PdGe2 (Pnnm) by GGA-PBEsol -> ΔE_f -0.29 eV per atom
SrLaAgS3 (C2/m) by r²SCAN (remark: doubtful) -> hole effective mass m_h* harmonically averaged over directions 0.537 mₑ
Pb₃SnSTe₃ (R3m) by GGA-PBEsol -> lowest Γ-point phonon frequency excluding acoustic modes (imaginary reported as negative) 35.20 1/cm
Ru5Ge (P2/m), +2% uniaxial strain along [010] by PBEsol+DMFT -> maximum long-time d-shell magnetic moment in the paramagnetic phase 0.236 μB, largest instantaneous d-shell magnetic moment 1.587 μB, ratio of the quasiparticle effective mass to the band mass 1.233
SrZn₂Al₂ (I4/mmm) by GGA-PBEsol -> atomic volume 19.9 Å³ per atom
Nb₂Ru (P3̄m1) by HISS -> lowest Γ-point phonon frequency excluding acoustic modes (imaginary reported as negative) 195.4 1/cm
bixbyite In₂O₃ (Ia3̄), (111)-plane biaxial strain: -1.5% by GGA-PBEsol -> lowest Γ-point phonon frequency excluding acoustic modes (imaginary reported as negative) 93.32 1/cm
SrAg₂GaGe (Imm2) by GGA-PBEsol -> intrinsic resistivity at 300 K 35.9 micro-ohm cm
chalcopyrite AgInTe₂, uniaxial strain ε = +1.5% along [110] by HSE -> a-axis lattice constant 6.583 Å, c-axis lattice parameter 12.70 Å, calculated density 5.769 g/cm3, mean nearest-neighbour distance 2.813 Å, shortest Ag–neighbor distance in the first coordination shell 2.815 Å, largest Ag–ligand distance in the first coordination shell 2.823 Å; vs measured: unstrained AgInTe2 (chalcopyrite, I-42d): a = 6.42, c = 12.59 Å (298 K), density = 6.12 g/cm³ (X-ray)
AgAsS (Pnma) by GGA-PBEsol -> B_0 58 GPa
ZnTe (P6₄22) by HSE -> lowest Γ-point phonon frequency excluding acoustic modes (imaginary reported as negative) 50.96 1/cm
In4Ga2As3Sb3 (P3m1), +1% uniaxial strain along [1-100], other dimensions held by LDA -> calculated band gap E_g 0.00 eV
Ag3PS4 (Pmn21), +1.5% biaxial strain in the (001) plane, other dimensions held by r2SCAN+D3(BJ)-ATM -> elastic strain energy 3.736 meV atom⁻¹, average in-plane stress (tensile positive) 1.844 GPa
V₃TaN (Pm3̄m) by r²SCAN -> ΔE_f -0.54 eV per atom
CdIn2GeSbAs3 (Cm) by GGA-PBEsol -> lowest Γ-point phonon frequency excluding acoustic modes (imaginary reported as negative) 40.30 1/cm
Mg₃MnFe₂Pt₆ (Cmmm) by BEEF-vdW (remark: not the ground state) -> electronic DOS in a window of about ±0.4 eV centered on the Fermi energy 0.563 states/eV per atom, spin polarization ratio near the Fermi energy -46.10 %, maximum site-projected spin moment 3.830 μB, alloy formation enthalpy from the P4/mmm parent compounds MgFePt₂ and MgMnPt₂ 8.453 meV atom⁻¹
W4S3Se5 (P3m1) by SCAN+rVV10 -> atomic volume 19.6 Å³ per atom
Sc₃MnIn₂ (P4/mmm) by HISS -> calculated band gap E_g 0.00 eV
AgBiSCl₂ (Cmcm) by r²SCAN -> elastic Debye temperature θ_D 198.7 K
LaInSi₂ (P3̄m1), (112̄0)-plane biaxial strain: -4.5% by PET-OMAD-S (machine-learned potential) (remark: without LO-TO splitting) -> ω_max(Γ) 352 1/cm
Nb₂C (P3̄m1), uniaxial strain ε = -2.4% along [0001] by GGA-PBEsol -> lowest Γ-point phonon frequency excluding acoustic modes (imaginary reported as negative) 158.1 1/cm
La₃Ga₂ (I4/mmm), (001)-plane biaxial strain: +3% by AM05 (remark: doubtful) -> elastic strain energy 7.094 meV atom⁻¹
TiZr2Se3S3 (P1) by r2SCAN+D3(BJ) -> calculated band gap E_g 0.51 eV
Sc₂P (P4/nmm), in the unit cell of Sc₂As by r²SCAN -> mean nearest-neighbour distance 2.776 Å, avg. NN distance at the P site (9 neighbors) 2.861 Å